Simulation summary

In2SeS5 in P1 was studied in optB86b-vdW, where its calculated bandgap energy equals 1.00 eV.